DFT results

## Ta2Nb2C3 (R3m), (11-20) slab, 6.2 Å film
DFT (PBEsol) results
electronic density of states near the Fermi level (within about 0.2 eV): 0.710 states/eV per atom

## WGeSi (I4mm), (100) surface, 8.2 Å film
RPBE results
electronic density of states near the Fermi level (within about 0.2 eV): 0.551 states/eV per atom

## PdZnAl4 (I422), (100) slab, 6.2 Å film
DFT (LDA) results
remark: doubtful
electronic density of states near the Fermi level (within about 0.2 eV): 0.491 states/eV per atom

## GeSi4C (Imm2), (010) slab, 7.3 Å film
DFT (PBE) results
electronic density of states near the Fermi level (within about 0.2 eV): 0.194 states/eV per atom

## α-Ti (P63/mmc), (0001) slab, 6.9 Å film
DFT (PBE) results
electronic density of states near the Fermi level (within about 0.2 eV): 2.063 states/eV per atom

## PdNiGe2 (Pmn21)
AM05 results
electronic density of states near the Fermi level (within about 0.2 eV): 0.262 states/eV per atom

## full-Heusler Co2FeAl, (110) slab, 6.0 Å film
DFT (PBEsol) results
electronic density of states near the Fermi level (within about 0.2 eV): 0.847 states/eV per atom
spin polarisation near the Fermi level: -37.72 %
largest atomic spin magnetic moment: 2.685 μ_B

## TiPd2Zn (P4/mmm), (110) slab, 4.6 Å film
DFT (PBEsol) results
electronic density of states near the Fermi level (within about 0.2 eV): 0.684 states/eV per atom

## B2 TiRu (Pm-3m)
DFT (PBEsol) results
electronic density of states near the Fermi level (within about 0.2 eV): 0.265 states/eV per atom
⟨vF⟩: 6.609 10⁵ m/s

## NbSiAs, slab model of the (100) surface, about 10 Å thick, with N for the outermost As
DFT (PBEsol) results
electronic density of states near the Fermi level (within about 0.2 eV): 0.406 states/eV per atom

## SnGe (C2/m)
PW91 results
electronic density of states near the Fermi level (within about 0.2 eV): 0.458 states/eV per atom

## B2 AlNi (Pm-3m)
DFT (LDA) results
electronic density of states near the Fermi level (within about 0.2 eV): 0.419 states/eV per atom
⟨vF⟩: 7.352 10⁵ m/s

## TiMo, slab model of the (010) surface, about 12 Å thick ({110} on the underlying cubic axes), with Ni for the outermost Ti
DFT (PBEsol) results
electronic density of states near the Fermi level (within about 0.2 eV): 1.316 states/eV per atom
largest atomic spin magnetic moment: 0.000 μ_B

## AuCu, slab model of the (110) surface, about 10 Å thick, with Ga for the outermost Au
DFT (PBEsol) results
remark: doubtful
electronic density of states near the Fermi level (within about 0.2 eV): 0.327 states/eV per atom

## TaW (Cmmm), (010) slab, 13.9 Å film
DFT (LDA) results
electronic density of states near the Fermi level (within about 0.2 eV): 0.833 states/eV per atom

## VPBr (P63mc), ultrathin sheet, 4 layers
r2SCAN+rVV10 results
electronic density of states near the Fermi level (within about 0.2 eV): 0.529 states/eV per atom
spin polarisation near the Fermi level: -43.31 %
largest atomic spin magnetic moment: 0.730 μ_B